Simulation summary

* Co₇W (space group P6̄m2, #187), Feᵢ: DFT (r2SCAN) (remark: with one Co atom pushed out of its site) volume occupied by a single inserted Fe atom 26.4 Å^3
* AlHf₂N MAX phase, Feᵢ: DFT (r2SCAN) volume occupied by a single inserted Fe atom 7.7 Å^3, M_tot(host cell + one Fe atom) − M_tot(host cell) 2.12 μB
* Ni₅B₂ (space group C2/c, #15), Feᵢ: DFT (r2SCAN) volume occupied by a single inserted Fe atom 14.6 Å^3, M_tot(host cell + one Fe atom) − M_tot(host cell) 4.77 μB
* RuZnO₄ (space group P2/c, #13), Feᵢ: DFT (r2SCAN) volume occupied by a single inserted Fe atom 12.8 Å^3, M_tot(host cell + one Fe atom) − M_tot(host cell) 2.02 μB
* Pt13B2 (space group P-1), interstitial Fe: DFT (r2SCAN) volume occupied by a single inserted Fe atom 15.7 Å^3, M_tot(host cell + one Fe atom) − M_tot(host cell) 4.38 μB